Calculated properties

Q: What does harmonic transition-state theory on optB88-vdW//rev-vdW-DF2 give for the reaction H2O* → OH* + H* on Ru(10-15) precovered with 1.2 dmpd per nm² (1.69 nm² cell, dmpd: 2,4-dimethylpentadienyl) (remark: the same calculation in rev-vdW-DF2 missed its lab check on clean surfaces' barriers; any barrier to entering the layer is left out)?
A: The decadic logarithm of the reactive sticking coefficient at 300 °C in the absence of blocking by the layer is -0.3.

Q: What does harmonic transition-state theory on r²SCAN+rVV10//rev-vdW-DF2 give for the reaction Rh(CH2CHCHCH2)(Cp)* → Rh(Cp)* + CH2CHCHCH2* on Rh(111) precovered with 12.7 H per nm² (slab area 1.57 × 10⁻¹⁴ cm² per cell) (remark: the same calculation in rev-vdW-DF2 missed its lab check on clean surfaces' barriers; no saddle was found on the path; the slab's lower magnetic state isn't used; may be too fast, as any rise to the separated fragments isn't counted)?
A: The decadic logarithm of the reactive sticking coefficient at 300 °C in the absence of blocking by the layer is 0.0.